DFT results

gaseous ZrH3Cl, name: chlorotrihydridozirconium by ωB97M-V//ωB97X-D3(BJ) → Zr 4d share of the extra electron's orbital in the relaxed anion 91 %, root-mean-square radius of the extra electron's orbital in the relaxed anion 1.5 Å
TiN (space group Fm-3m), free-standing 0.64 nm thick (100) film, 3 atomic layers, 300 K, current along [011] by PBEsol on rescaled r2SCAN geometries (remark: not checked against measurements) → ballistic conductance per width (Fermi level shifted by -0.2 eV) 9.24 G₀/nm, ballistic conductance per width (Fermi level shifted by -0.1 eV) 9.59 G₀/nm, ballistic conductance per width (Fermi level shifted by +0.1 eV) 10.0 G₀/nm, ballistic conductance per width (Fermi level shifted by +0.2 eV) 10.3 G₀/nm
InGaZnO4 (amorphous, low density, 4.75 g/cm³), O atom (bonded to 2 In, 1 Ga and 1 Zn; 3.30 Å from the defect) at an O vacancy (charge +2; the missing O was bonded to 1 In and 2 Ga; nearest metals In at 2.0 Å, Ga at 2.7 Å, Ga at 3.0 Å, Ga at 3.2 Å and Ga at 3.7 Å) by DFT-r2SCAN (remark: such values missed their lab check; a learned potential made the glass; includes a lasting rearrangement of the glass) → quadrupole coupling C_Q of ¹⁷O 2.63 MHz, field-gradient asymmetry η 0.15
gas-phase addition pathway from MoO2F2 + HCHO to Mo(HCOO)(OH)F2 by PW6B95-D3(BJ)//ωB97X-D3(BJ) (remark: not checked against measurements) → reaction enthalpy at 298 K -28.3 kJ/mol
scission of SiCl2I* into SiCl2* and I* on Si-terminated MnP-type RhSi(011) (cell axes ordered b < a < c) by harmonic transition-state theory on r2SCAN+rVV10//rev-vdW-DF2 (remark: the same calculation in rev-vdW-DF2 missed its lab check on barriers) → log10 of the forward rate constant in s⁻¹ (200 °C) 12.0, log10 of the forward rate constant in s⁻¹ (300 °C) 12.1, log10 of the forward rate constant in s⁻¹ (400 °C) 12.1, log10 of the backward rate constant in s⁻¹ (300 °C, per site at unit coverages) 6.8
all-amorphous HfO2-on-InGaZnO4 stack, O vacancy with added H (charge +3; 0.2 Å into the amorphous InGaZnO4 from the interface; nearest its centre are H at 0.0 Å, O at 1.0 Å and O at 1.7 Å) in a stack by PBEsol on HSE06 geometries (remark: atoms' shifts narrowly missed their lab check; one small model of the interface; includes a wider rearrangement of the stack; atoms move off their sites; the passivant doesn't stay bonded at the defect) → initial-state O 1s binding-energy shift caused by the defect (mean over 2 atoms 3.7 Å from the defect's centre) 0.43 eV, initial-state O 1s binding-energy shift caused by the defect (one atom 3.8 Å from the defect's centre) 0.16 eV, initial-state O 1s binding-energy shift caused by the defect (one atom 3.9 Å from the defect's centre) 0.95 eV
an O vacancy with added S near the interface of amorphous SiO2 on amorphous InGaZnO4 (model 2), 6.6 Å into the amorphous InGaZnO4 from interface 1 by HISS (remark: one site in one model; a metastable level in HSE06; the glass itself may hold the carrier; the same calculation in HSE06 missed its lab check) → transition level above valence band of amorphous InGaZnO4 (+2/+1) 3.00 eV
hydroxylated w-ZnO(0001) with a bridging OH coverage of 5.6 nm⁻², C atom (in C2H5Zn; bonded to 2 H, C and Zn) of the adsorbed product of the step O-H* + ZnEt2 → O-ZnEt* + C2H6, areal coverage of 0.92 per square nanometer by r2SCAN on r2SCAN+rVV10 geometries (remark: the slab has an unscreened polarization field; the product may have lower forms) → Bader charge of C (ground state) -0.27 e, Bader charge of C (with the core hole, counting its charge) -1.13 e, adsorbate's gain of Bader electrons with the core hole (which overstates the charge transfer) 0.21
free-standing (011) slab of monoclinic (P21/c) ZrO2 with 8 cation layers, after in-plane lattice relaxation, areas referred to the as-cut slab, bare surfaces by r2SCAN+rVV10 (remark: the same calculation in HSE06 missed its lab check; the k-mesh can miss a band edge) → ionisation energy (from the bulk band edge, mean of both faces) 6.46 eV
gaseous Hf(C5H5)2(CH3Se)2 (CH3Se has SMILES C[Se-]), from the crystal with space group P41212, 4 formula units per primitive cell by rev-vdW-DF2 → dipole moment 2.58 D, lowest harmonic wavenumber 44 cm-1, mean Hf-Se bond length 2.607 Å, mean Hf-C bond length 2.498 Å
amorphous Ga2O3, O atom (neighbours Ga at 1.89 Å (which has 5 O), Ga at 2.05 Å (5 O), Ga at 2.07 Å (4 O), Ga at 2.16 Å (5 O); 3.45 Å from the defect) at an O vacancy (charge +2; the missing O was bonded to 3 Ga; nearest metals Ga at 2.4 Å, Ga at 2.5 Å, Ga at 2.6 Å, Ga at 3.5 Å and Ga at 3.5 Å) by LAK with a full core hole on r2SCAN geometries (remark: such values missed their lab check; a learned potential made the glass; includes a lasting rearrangement of the glass) → shift of the onset of the O K-edge absorption (relative to the same atom without the defect) -0.12 eV, shift of the centroid of the O K-edge absorption (relative to the same atom without the defect) -0.13 eV
the reaction SiCl3F* → SiCl3* + F* on Si-terminated hexagonal MoSi2(10-11) by r2SCAN+rVV10//rev-vdW-DF2 (remark: the same calculation in rev-vdW-DF2 missed its lab check) → activation barrier from the adsorbed reactant 1.17 eV, energy of the transition state relative to the gas-phase reactant 0.75 eV